transition-state theory on HSE06-D3(BJ)//r2SCAN+rVV10 run on α-cristobalite SiO₂(101) with 4.9 single Si-OH groups per nm², reaction O-Ni(EtCp)* + H2O → O-Ni(OH)* + EtCpH (co-reactant's ligand exchange; following O-H* + Ni(EtCp)2 → O-Ni(EtCp)* + EtCpH; the grafted Ni is bonded to one O and one OH of the surface), surface supercell of 1.63 nm² (remark: r2SCAN+rVV10 missed its lab check on barriers; a lower path may exist; the products lie above the transition state) finished: log10 of the rate constant of crossing the barrier in s⁻¹ (from the adsorbed state, 300 °C) = 3.3, log10 of the rate constant of crossing the barrier in s⁻¹ (from the adsorbed state, 400 °C) = 4.7